{"formula": "polar orthorhombic (Pca21) ZrO2 with Y on 6.25% of the cation sites and compensating vacancies on 1.56% of the O sites, with the dopants filling adjacent cation planes in turn, normal to the polar phase's b axis", "case": "zero stress, Zr30Y2O63 supercell, single domain, axis 1 ∥ long axis, axis 3 ∥ P (fluorite reference)", "xc": "PBEsol", "remark": "not checked against measurements", "elastic constant C11 [GPa]": 349, "elastic constant C22 [GPa]": 360, "elastic constant C33 [GPa]": 353, "elastic constant C23 [GPa]": 121, "elastic constant C13 [GPa]": 110, "elastic constant C12 [GPa]": 141}
{"formula": "wurtzite Al0.67Sc0.33N with Ti on 2.08% of the cation sites and C on 2.08% of the anion sites", "case": "stress-free, one quasi-random Al31Sc16TiCN47 cell, single domain", "xc": "LDA", "remark": "not checked against measurements", "elastic constant C11 [GPa]": 310, "elastic constant C12 [GPa]": 161, "elastic constant C13 [GPa]": 142, "elastic constant C33 [GPa]": 179, "elastic constant C44 [GPa]": 105}
{"formula": "Ca/Si co-substituted wurtzite AlN with cation-site fractions of 4.17% Ca and 4.17% Si", "case": "0 GPa, Al44Ca2Si2N48 quasirandom supercell, single configuration, one polar domain", "xc": "r²SCAN+rVV10", "remark": "not checked against measurements", "elastic constant C11 [GPa]": 383, "elastic constant C12 [GPa]": 138, "elastic constant C13 [GPa]": 110, "elastic constant C33 [GPa]": 363, "elastic constant C44 [GPa]": 114}
{"formula": "wurtzite GaN doped with 33.3% Lu on the cation sites", "case": "0 GPa, Ga32Lu16N48 quasirandom supercell, single configuration, one polar domain", "xc": "PBEsol", "remark": "not checked against measurements", "elastic constant C11 [GPa]": 249, "elastic constant C12 [GPa]": 128, "elastic constant C13 [GPa]": 116, "elastic constant C33 [GPa]": 213, "elastic constant C44 [GPa]": 67}
{"formula": "HfO2, polar orthorhombic phase (Pca21)", "case": "(011)-oriented film, ε = -3% (biaxial), monodomain, x1 along the long cell axis, x3 along P referenced to fluorite", "xc": "r²SCAN", "remark": "not checked against measurements", "elastic constant C11 [GPa]": 483, "elastic constant C22 [GPa]": 466, "elastic constant C33 [GPa]": 436, "elastic constant C23 [GPa]": 158, "elastic constant C13 [GPa]": 155, "elastic constant C12 [GPa]": 199}
{"formula": "polar orthorhombic (Pca21) Hf0.5Zr0.5O2 with Ge on 6.25% of the cation sites", "case": "(001) film at +1% biaxial strain, one quasi-random Hf15Zr15Ge2O64 cell, single domain, axis 1 the long one and 3 along the polarization as counted from fluorite", "xc": "LDA", "remark": "not checked against measurements", "elastic constant C11 [GPa]": 308, "elastic constant C22 [GPa]": 379, "elastic constant C33 [GPa]": 373, "elastic constant C23 [GPa]": 132, "elastic constant C13 [GPa]": 103, "elastic constant C12 [GPa]": 113}
{"formula": "polar orthorhombic (Pca21) Hf0.5Zr0.5O2 with Gd on 12.5% of the cation sites and compensating vacancies on 3.12% of the O sites", "case": "(001) film, 0% biaxial strain, Hf14Zr14Gd4O62 SQS cell, single domain, axis 1 = long axis, axis 3 ∥ P (fluorite reference)", "xc": "r²SCAN", "remark": "not checked against measurements", "elastic constant C11 [GPa]": 318, "elastic constant C22 [GPa]": 369, "elastic constant C33 [GPa]": 375, "elastic constant C23 [GPa]": 129, "elastic constant C13 [GPa]": 108, "elastic constant C12 [GPa]": 135}
{"formula": "polar orthorhombic (Pca21) ZrO2 with Ti on 12.5% of the cation sites", "case": "(001) film at 0% biaxial strain, one quasi-random Zr28Ti4O64 cell, single domain, axis 1 the long one and 3 along the polarization as counted from fluorite", "xc": "r²SCAN+rVV10", "remark": "not checked against measurements", "elastic constant C11 [GPa]": 248, "elastic constant C22 [GPa]": 351, "elastic constant C33 [GPa]": 348, "elastic constant C23 [GPa]": 95, "elastic constant C13 [GPa]": 44, "elastic constant C12 [GPa]": 76}
{"formula": "wurtzite-structure AlN with an overall cation-site Sc fraction of 16.7% and the dopants filling adjacent cation layers along c in turn", "case": "σ = 0, Al40Sc8N48 supercell, monodomain", "xc": "r²SCAN", "elastic constant C11 [GPa]": 353, "elastic constant C12 [GPa]": 130, "elastic constant C13 [GPa]": 118, "elastic constant C33 [GPa]": 318, "elastic constant C44 [GPa]": 94}
{"formula": "N-substituted o-Hf0.5Zr0.5O2 (Pca2₁, polar) with N on 3.12% of anion sites and compensating vacancies on 1.56% of O sites", "case": "fully relaxed, one Hf16Zr16O61N2 special quasirandom structure (SQS), single-domain, x_1 along the long axis and x_3 along P, with P referenced to fluorite", "xc": "HSE06", "remark": "not checked against measurements", "elastic constant C11 [GPa]": 373, "elastic constant C22 [GPa]": 408, "elastic constant C33 [GPa]": 414, "elastic constant C23 [GPa]": 135, "elastic constant C13 [GPa]": 109, "elastic constant C12 [GPa]": 143}
{"formula": "wurtzite ZnO with Sr on 16.7% of the cation sites", "case": "stress-free, one quasi-random Zn40Sr8O48 cell, single domain", "xc": "r²SCAN", "remark": "not checked against measurements", "elastic constant C11 [GPa]": 167, "elastic constant C12 [GPa]": 108, "elastic constant C13 [GPa]": 96, "elastic constant C33 [GPa]": 163, "elastic constant C44 [GPa]": 32}
{"formula": "wurtzite ZnO doped with 58.3% Mg on the cation sites", "case": "0 GPa, Mg28Zn20O48 quasirandom supercell, single configuration, one polar domain", "xc": "PBEsol", "remark": "not checked against measurements", "elastic constant C11 [GPa]": 194, "elastic constant C12 [GPa]": 109, "elastic constant C13 [GPa]": 98, "elastic constant C33 [GPa]": 166, "elastic constant C44 [GPa]": 45}
{"formula": "Ca/Hf co-substituted wurtzite GaN with cation-site fractions of 16.7% Ca and 16.7% Hf", "case": "0 GPa, Ga32Ca8Hf8N48 quasirandom supercell, single configuration, one polar domain", "xc": "r²SCAN+rVV10", "remark": "not checked against measurements", "elastic constant C11 [GPa]": 248, "elastic constant C12 [GPa]": 126, "elastic constant C13 [GPa]": 113, "elastic constant C33 [GPa]": 222, "elastic constant C44 [GPa]": 66}
{"formula": "wurtzite AlN with B on 16.7% of the cation sites", "case": "(0001) film at -3% biaxial strain, one quasi-random Al40B8N48 cell, single domain", "xc": "LDA", "remark": "not checked against measurements; linear only in small strains", "elastic constant C11 [GPa]": 499, "elastic constant C12 [GPa]": 203, "elastic constant C13 [GPa]": 127, "elastic constant C33 [GPa]": 436, "elastic constant C44 [GPa]": 115}
{"formula": "Hf0.5Zr0.5O2, polar orthorhombic phase (Pca21)", "case": "(011) film, 0% biaxial strain, Hf16Zr16O64 SQS cell, single domain, axis 1 = long axis, axis 3 ∥ P (fluorite reference)", "xc": "r²SCAN+rVV10", "remark": "not checked against measurements", "elastic constant C11 [GPa]": 396, "elastic constant C22 [GPa]": 404, "elastic constant C33 [GPa]": 391, "elastic constant C23 [GPa]": 131, "elastic constant C13 [GPa]": 116, "elastic constant C12 [GPa]": 154}
{"formula": "Ca/Zr co-substituted wurtzite AlN with cation-site fractions of 16.7% Ca and 16.7% Zr", "case": "0 GPa, Al32Ca8Zr8N48 quasirandom supercell, single configuration, one polar domain", "xc": "HSE06", "remark": "not checked against measurements", "elastic constant C11 [GPa]": 268, "elastic constant C12 [GPa]": 130, "elastic constant C13 [GPa]": 113, "elastic constant C33 [GPa]": 216, "elastic constant C44 [GPa]": 82}
{"formula": "polar orthorhombic HfO2 whose cation sites are 3.12% Al and 3.12% Gd, with 1.56% of the O sites vacant to compensate", "case": "fully relaxed, one Hf30AlGdO63 special quasirandom structure (SQS), single-domain, x_1 along the long axis and x_3 along P, with P referenced to fluorite", "xc": "r²SCAN", "remark": "not checked against measurements", "elastic constant C11 [GPa]": 332, "elastic constant C22 [GPa]": 396, "elastic constant C33 [GPa]": 395, "elastic constant C23 [GPa]": 129, "elastic constant C13 [GPa]": 97, "elastic constant C12 [GPa]": 131}
{"formula": "polar orthorhombic (Pca21) HfO2 with Zn on 9.38% of the cation sites and compensating vacancies on 4.69% of the O sites", "case": "stress-free, one quasi-random Hf29Zn3O61 cell, single domain, axis 1 the long one and 3 along the polarization as counted from fluorite", "xc": "r²SCAN", "remark": "not checked against measurements", "elastic constant C11 [GPa]": 335, "elastic constant C22 [GPa]": 370, "elastic constant C33 [GPa]": 373, "elastic constant C23 [GPa]": 126, "elastic constant C13 [GPa]": 108, "elastic constant C12 [GPa]": 133}
{"formula": "Ge-doped polar orthorhombic (Pca2_1) ZrO2 with Ge on 6.25% of cation sites, the dopants filling adjacent cation planes normal to the polar phase's c axis in turn", "case": "zero stress, Zr30Ge2O64 supercell, single domain, axis 1 ∥ long axis, axis 3 ∥ P (fluorite reference)", "xc": "r²SCAN+rVV10", "remark": "not checked against measurements", "elastic constant C11 [GPa]": 312, "elastic constant C22 [GPa]": 351, "elastic constant C33 [GPa]": 389, "elastic constant C23 [GPa]": 130, "elastic constant C13 [GPa]": 102, "elastic constant C12 [GPa]": 119}
{"formula": "La,Ta-codoped polar orthorhombic ZrO2 (Pca2₁) with 6.25% La and 6.25% Ta on the cation sites", "case": "(001) film, -2% biaxial strain, Zr28La2Ta2O64 SQS cell, single domain, axis 1 = long axis, axis 3 ∥ P (fluorite reference)", "xc": "r²SCAN+rVV10", "remark": "not checked against measurements", "elastic constant C11 [GPa]": 416, "elastic constant C22 [GPa]": 387, "elastic constant C33 [GPa]": 386, "elastic constant C23 [GPa]": 149, "elastic constant C13 [GPa]": 138, "elastic constant C12 [GPa]": 189}
{"formula": "wurtzite Al0.83Sc0.17N doped with 16.7% Ga on the cation sites", "case": "0 GPa, Al32Sc8Ga8N48 quasirandom supercell, single configuration, one polar domain", "xc": "r²SCAN+rVV10", "remark": "not checked against measurements", "elastic constant C11 [GPa]": 345, "elastic constant C12 [GPa]": 145, "elastic constant C13 [GPa]": 123, "elastic constant C33 [GPa]": 298, "elastic constant C44 [GPa]": 104}
{"formula": "polar orthorhombic (Pca21) ZrO2 with Zn on 3.12% of the cation sites and compensating vacancies on 1.56% of the O sites", "case": "stress-free, one quasi-random Zr31ZnO63 cell, single domain, axis 1 the long one and 3 along the polarization as counted from fluorite", "xc": "r²SCAN+rVV10", "remark": "not checked against measurements", "elastic constant C11 [GPa]": 351, "elastic constant C22 [GPa]": 370, "elastic constant C33 [GPa]": 370, "elastic constant C23 [GPa]": 123, "elastic constant C13 [GPa]": 106, "elastic constant C12 [GPa]": 136}
{"formula": "polar orthorhombic (Pca21) Hf0.5Zr0.5O2 with Cd on 6.25% of the cation sites and compensating vacancies on 3.12% of the O sites", "case": "fully relaxed, one Hf15Zr15Cd2O62 special quasirandom structure (SQS), single-domain, x_1 along the long axis and x_3 along P, with P referenced to fluorite", "xc": "HSE06", "remark": "not checked against measurements", "elastic constant C11 [GPa]": 339, "elastic constant C22 [GPa]": 375, "elastic constant C33 [GPa]": 382, "elastic constant C23 [GPa]": 129, "elastic constant C13 [GPa]": 109, "elastic constant C12 [GPa]": 134}
{"formula": "wurtzite AlN with Ca on 16.7% of the cation sites and Hf on 16.7% of the cation sites", "case": "(0001) film at -3% biaxial strain, one quasi-random Al32Ca8Hf8N48 cell, single domain", "xc": "r²SCAN", "remark": "not checked against measurements", "elastic constant C11 [GPa]": 291, "elastic constant C12 [GPa]": 143, "elastic constant C13 [GPa]": 122, "elastic constant C33 [GPa]": 288, "elastic constant C44 [GPa]": 63}